Within r²SCAN, La2Pd6In (P-3m1) is found to have a Voigt–Reuss–Hill shear modulus of 31.35 GPa, an E_Hill of 85.45 GPa, a C11 of 171.8 GPa, a C12 of 78.88 GPa, a C13 of 79.12 GPa and a C33 of 127.6 GPa.